DFT results

Within r2SCAN meta-GGA, UNi₂Al₃ (#191) is found to have a per-atom electron population of the occupied Al(3p) states of 2.3 and a centre of gravity of the occupied Al 3p states with respect to the Fermi energy of -3.44 eV.
Ba₄MgAg (#123) was studied in r2SCAN meta-GGA, where its imaginary part of the interband dielectric function at 0.5 eV equals 31, its imaginary part of the interband dielectric function at 0.75 eV equals 26, its imaginary part of the interband dielectric function at 1 eV equals 28, its imaginary part of the interband dielectric function at 1.25 eV equals 24, its imaginary part of the interband dielectric function at 1.5 eV equals 14 and its imaginary part of the interband dielectric function at 2 eV equals 7.1.
CO2 (Pa-3) was studied in r2SCAN+rVV10, where its conduction-band effective mass equals 0.71 m_0.
Within r2SCAN+rVV10, C10H10O6 (P-1) is found to have a formation energy relative to the convex hull of 212 meV per atom, an E_coh per atom of 5.00 eV/atom and a calculated density of 1.68 g/cm^3.
Within r2SCAN meta-GGA, magnesium ultraphosphate (#14) is found to have a mean atoms-in-molecules (AIM) charge on Mg of 1.80 e, a mean atoms-in-molecules (AIM) charge on P of 3.88 e and a mean atoms-in-molecules (AIM) charge on O of -1.58 e.
SrPtGe (I41md) was studied in r2SCAN meta-GGA, where its calculated E_g (with SOC) equals 0.00 eV.
C₁₄H₂₂N₂Sn (#63) was studied in r2SCAN+rVV10 shifted to the HSE06 gap, where its calculated absorption onset energy minus bandgap equals 0.53 eV, its direct-transition absorption onset at α = 10 × 10⁴ cm⁻¹ equals 3.06 eV, its α_direct at λ = 589 nm equals 0.00 per μm and its ideal solar cell efficiency for a 0.5 μm thick absorber with direct absorption only equals 3.2 %.
Within r2SCAN+rVV10 shifted to the HSE06 gap, Rb₃Sb₂Br₉ (#164) is found to have an index of refraction at 589 nm for light polarized perpendicular to the c-axis of 2.45 and a n_c(589 nm) of 2.48.